cubic calcium difluoride (CaF₂) (Fm3̄m), As(F)
functional: HSE
displacement of As from the lattice site in charge state +4: 2.09 Å